First-principles data

We ran HSE06 on Au substituting for Ni (site 3 of 3) in CrNi7 [P-6m2] (1 in 21) (remark: doubtful: the cell isn't fully relaxed) and found that its density of states N(E) averaged over approximately EF ± 0.4 eV is 0.292 states/eV per atom, its degree of spin polarisation around EF is -2.61 %, its total magnetization of the cell is 30.26 μ_B and its largest on-site spin moment is 3.627 μ_B.
When a neutral C vacancy (site 2 of 5) in TiMo2Si2C5 [P3m1] (40-atom cell, from the pure elements) is calculated with PET-OMAD-S (machine-learned potential), the ΔEf is 0.67 eV.
We ran PBEsol on rhombohedral Co6Nb2Ta5 [#166] and found that its C33 is 420.0 GPa, its C44 is 91.66 GPa, its VRH Poisson's ratio is 0.295, its speed of sound (longitudinal, polycrystalline) is 5.482 km/s, its vt (polycrystal) is 2.956 km/s and its elastic Debye temperature θD is 409.1 K.
We ran PBEsol on SrMg2Rh2 [I4/mmm] and found that its density of states N(E) averaged over approximately EF ± 0.4 eV is 0.562 states/eV per atom.
We ran r2SCAN on the (101) surface plane of tetragonal IS4Ti2Y [#123] (12.4 Å slab) and found that its surface energy γ is 0.27 J/m2.
We ran AM05 on the (100) surface of BaCuPS4 [I-4] (6.8 Å film) and found that its electron affinity (EA) is 2.44 eV.
When the (101) surface plane of tetragonal MgPd3Sc2 [#123] (9.3 Å slab) is calculated with BLYP (remark: doubtful: it includes the strain energy of another functional's geometry), the surface energy γ is 1.15 J/m2.
When LiSc4AgZn2 [C2/m] is calculated with r2SCAN, the density of states N(E) averaged over approximately EF ± 0.4 eV is 0.861 states/eV per atom.